Calculated properties

crystal	system	functional	remark	result
hydroxylated MgO(111) surface with 13.1 bridging OH groups per nm²	O atom (in C5H7O2, which has no bond to the surface; bonded to C; accepting 2 H bonds from O; one of 2 alike) of reacted acetylacetone (enol) (split into C5H7O2 (with no bond to the surface) and H (on O)), coverage 1.09 per nm²	r²SCAN on r²SCAN+rVV10 geometries	other products may be lower	Bader charge of O (ground state) -1.24 e; Bader charge of O (with the core hole, counting its charge) -0.74 e; adsorbate's gain of Bader electrons with the core hole (which overstates the charge transfer) 0.11; range of the initial-state O 1s shifts over the like atoms (highest less lowest) 0.07 eV
amorphous InGaO_x (In/Ga = 2/1)	12 O atoms (those within 4 Å of the defect) at an O vacancy (charge +2; the missing O was bonded to 3 In; nearest metals In at 2.2 Å, In at 2.3 Å, In at 2.5 Å, In at 3.4 Å and In at 3.4 Å)	DFT (r2SCAN)	not checked against measurements; a learned potential made the glass; without the cell's charged background, about 0.2 eV higher per unit of positive charge	mean initial-state O 1s binding-energy shift (relative to the same atoms without the defect) 0.29 eV